When Hf6NbSn2 [P-62m] is calculated with r2SCAN, the zz component of the Nb electric-field-gradient tensor in its principal axis system is 3.11 ×10²¹ V/m², the Nb quadrupolar asymmetry parameter ηQ is 0.00, the Nb quadrupolar coupling constant CQ (absolute value) is 24.1 MHz, the highest ν_NQR(Nb) is 4.02 MHz, the zz component of the Sn electric-field-gradient tensor in its principal axis system is 4.06 ×10²¹ V/m² and the Sn quadrupolar asymmetry parameter ηQ is 0.00. When NbMnNi4 [C2/m] is calculated with r2SCAN, the dNN(Ni–Ni) is 2.50 Å, the nearest-neighbour Mn–Ni distance is 2.52 Å and the nearest-neighbour Nb–Ni distance is 2.55 Å.